Simulation summary

We ran transition-state theory on r²SCAN+rVV10 on the reaction O-SiH3* + NH3 → O-SiH2(NH2)* + H2 (co-reactant's ligand exchange; following O-H* + SiH3(NiPr2) → O-SiH3* + HNiPr2; the grafted Si is bonded to one O of the surface) on OH-terminated α-cristobalite SiO2(101), 4.9 single SiOH/nm² (A = 1.63 nm² per surface cell) (remark: this method missed its lab check on barriers; a higher saddle may lie on the way) and found that its log₁₀ of the first-order rate constant for reaction from the adsorbed state, in s⁻¹, at 300 °C is 0.4 and its log₁₀ of the first-order rate constant for reaction from the adsorbed state, in s⁻¹, at 400 °C is 1.8.
We ran RPBE//rev-vdW-DF2 on the reaction Rh(cod)(Cp)* → Rh(cyclo[CH2CH2CHCHCH2CHCHCH])(Cp)* + H* on Rh(111) precovered with 5.1 H per nm² (1.57 nm² cell, cod: 1,5-cyclooctadiene) (remark: the reactant is unbound in this method, so this means little) and found that its forward barrier E_a,fwd, referenced to the adsorbed reactant is 0.92 eV.
When Sc-doped AlN in the planar-constrained layered hexagonal phase (33.3% overall cation substitution, dopants only in every other (0001) plane) (no external stress, supercell composition Al32Sc16N48) is calculated with r²SCAN+rVV10, the effective coordination number (ECN) of Sc is 4.9, the mean interatomic distance from Sc to its bonded neighbors is 2.074 angstrom, the effective coordination number (ECN) of Al is 4.7, the mean interatomic distance from Al to its bonded neighbors is 2.004 angstrom, the effective coordination number (ECN) of N is 4.7 and the mean interatomic distance from N to its bonded neighbors is 2.024 angstrom.
When the point defect Nb_Y in C-type yttrium oxide (lattice site of multiplicity 8 and Wyckoff letter a, bonded to 6 O, bond lengths averaging 2.28 Å) is calculated with DFT-HSE06, the distance between Nb and its nearest neighbor O in the -1 charge state is 2.31 angstrom and the Δr(Nb) from the lattice site, q = -1 is 0.07 angstrom.